* Li₂FeO₃ (C2/m), double counting: following, kelvin: 600: PBEsol+DMFT at 600 K, paramagnetic DMFT band gap in the paramagnetic phase 0.8 eV, maximum persistent local moment μ_loc (one Cartesian component, paramagnetic DMFT) 3.8 μ_B, largest DMFT instantaneous local moment m_inst along the spin quantisation axis 3.92 μ_B
* BeCrCl₄ (P4₂/mcm), double counting: following, kelvin: 600: PBEsol+DMFT at 600 K, paramagnetic DMFT band gap in the paramagnetic phase 1.9 eV, maximum persistent local moment μ_loc (one Cartesian component, paramagnetic DMFT) 4.0 μ_B, largest DMFT instantaneous local moment m_inst along the spin quantisation axis 4.04 μ_B